* hexagonal GaInO7Zn4 [P63/mmc], +2.4% (0001) biaxial strain, out-of-plane dimension fixed: PBEsol (remark: without LO-TO splitting) highest Γ-point phonon frequency 582 cm⁻¹
* orthorhombic RhRu7 [Cmm2]: HSE06 calculated band gap Eg 0.00 eV
* NaZnIrH6 [F-43m]: HSE06 calculated band gap Eg 4.30 eV
* tetragonal Al4AsP3 [P-4m2]: PBEsol bulk modulus B0 83 GPa
* LaAgO [P4/nmm]: SevenNet-0 (machine-learned potential) volume per atom 22.1 Å³/atom
* Ag2Ga2TeSe3 [C2]: rSCAN (remark: doubtful: it includes the strain energy of another functional's geometry) formation energy -0.48 eV/atom
* PdAs2 [Pnnm]: vdW-DF2 average DOS within approximately ±0.2 eV of the Fermi level 0.445 states/eV per atom
* rhombohedral BiNbO6Pb2 [R3]: r2SCAN (remark: doubtful: it includes the strain energy of another functional's geometry) formation energy -1.81 eV/atom
* monoclinic ClPSe [P21/m]: rVV10 harmonic average of the effective mass of holes over crystal directions 0.980 mₑ
* rhombohedral CdO6TeZn2 [R3]: r2SCAN+D4 average electron effective mass 0.25 mₑ
* Hf2TiGeC4 [P3m1]: rSCAN (remark: doubtful: the cell isn't fully relaxed) formation energy -0.21 eV/atom
* hexagonal chromium disilicide, pressure: 15 GPa: HSE06 calculated band gap Eg 1.26 eV; vs experiment: CrSi2 (C40 hexagonal, P6222) at ambient pressure: band gap 0.35 eV (indirect)
* monoclinic CaHg4Sr [Cm]: HSE06 calculated band gap Eg 0.00 eV
* Li2AlIrO4 [P2/m], +1% biaxial strain in the (100) plane: PBEsol volume per atom 9.0 Å³/atom
* orthorhombic LaVO4 (lanthanum orthovanadate) [Pban]: r2SCAN Debye temperature ΘD from the average sound velocity 451.3 K
* rhombohedral As4Se3 (tetraarsenic triselenide) [R-3m], pressure: 4.5 GPa: rev-vdW-DF2 volume per atom 21.0 Å³/atom